Calculated properties

1. amorphous InGaZnO4 cooled from the melt at 3 K/ps, O atom (bonded to 1 In, 1 Ga and 1 Zn; 3.64 Å from the defect) at an O vacancy (charge +2; the missing O was bonded to 2 In, 1 Ga and 1 Zn; nearest metals In at 2.4 Å, In at 2.5 Å, Zn at 2.5 Å, Ga at 2.9 Å and Ga at 3.4 Å): LAK on r²SCAN geometries (remark: such values missed their lab check; a learned potential made the glass) ¹⁷O C_Q 4.12 MHz